Calculated properties

## In3Ga3AsP2Sb3 in Pm
DFT (PBEsol) results
mixing enthalpy with respect to Pm InGaAsSb and Pm InGaPSb: 3.533 meV per atom